We ran PBEsol on HSE06 geometries on substitutional S adjacent to a C interstitial defect (S<sub>Si</sub>–C<sub>i</sub>) in diamond cubic Si (charge +1, spin 1/2, about Cs symmetry, nucleus: Si with 1 C at 1.89 Å and 3 Si at 2.35 to 2.43 Å, 1.89 Å from the atom with the most spin) (remark: another electronic state than HSE06's) and found that its Voronoi atomic spin population ρ is 0.011 electrons.